First-principles data

Compound & System & Method & Remark & Result \\
\hline
freestanding (101)-oriented Hf$_{0.5}$Zr$_{0.5}$O$_{2}$ thin film 8 cation layers thick, cut from the ferroelectric orthorhombic Pca2_1 phase & [001] polar axis, layer-by-layer Hf/Zr ordering, peroxide-type O adsorption on both faces (3 added O per face per 37 Å²) & r2SCAN+rVV10 & not checked against measurements & ⟨M–O⟩ bond length of 3-coordinated O at the positive polar (P⁺) termination 2.08 Å; average Bader charge on O atoms bonded to 3 cations at the positively polarized surface -1.28 e; mean bond length of peroxide O bound to 2 cations (at the polarization's positive face) 2.23 Å; mean Bader charge of peroxide O bound to 2 cations (at the polarization's positive face) -0.68 e \\
unsupported (01$\bar{1}$1) film of hexagonal (P-3m1) La$_{2}$O$_{3}$, 6 cation layers thick & clean surfaces, biaxial strain ε = +2%, indices of the 3.9 × 3.9 × 6.1 Å bulk cell & r2SCAN+rVV10 & not checked against measurements & mean bond distance from surface O to its 3 nearest-neighbor cations 2.47 Å; ⟨q$_{Bader}$⟩ of surface O_3c -1.41 e; mean bond distance from surface O to its 4 nearest-neighbor cations 2.36 Å; ⟨q$_{Bader}$⟩ of surface O_4c -1.35 e \\